DFT results

According to r2SCAN+rVV10 on rescaled PBEsol geometries, atomic boron adsorbed on the (110) surface of Mo (space group Im-3m, No. 229) (unreconstructed vicinal (5 4 -1) surface, steps along [1-11], 11.5 Å terraces, one B per 8.1 Å of step, B at the step bonded to 2 step-foot, 1 terrace and 1 step-edge Mo) (remark: not checked against measurements) has a relative energy ΔE with respect to the most favorable terrace site of -0.46 eV.
At the RPBE on rescaled PBEsol geometries level, adsorbed atomic N on the (100) surface of TiN (space group Fm-3m) (unreconstructed, with the step along [010], on the vicinal (501) surface with terraces 10.5 Å wide, one N per 8.4 Å of step, with N at the step, bonded to 1 Ti of the step's foot and 1 Ti of the step's edge) (remark: not checked against measurements; a single point with large forces left, so relaxing it would change the energy) shows a relative energy ΔE with respect to the most favorable terrace site of -1.81 eV.
At the DFT-PBEsol level, atomic boron adsorbed on the (0001) surface of Ru (space group P63/mmc, No. 194) (unreconstructed, stepped (01-19) surface, average terrace width 10.5 Å, A and B steps alternating, at the close-packed B step (triangular microfacet), B adsorbed at the step at one per 8.1 Å of step, bonded to 1 upper-edge Ru, 1 terrace Ru and 2 step-foot Ru) (remark: not checked against measurements) shows a relative energy ΔE with respect to the most favorable terrace site of -0.30 eV.
At the RPBE on rescaled PBEsol geometries level, adsorbed atomic N on the (111) surface of Al (space group Fm-3m) (unreconstructed, with the B step (close-packed, with a triangular microfacet), on the vicinal (332) surface with terraces 13.1 Å wide, one N per 8.5 Å of step, with N at the step, bonded to 2 Al of the step's foot, 1 Al of the terrace and 1 Al of the step's edge) (remark: not checked against measurements) shows a relative energy ΔE with respect to the most favorable terrace site of -0.04 eV.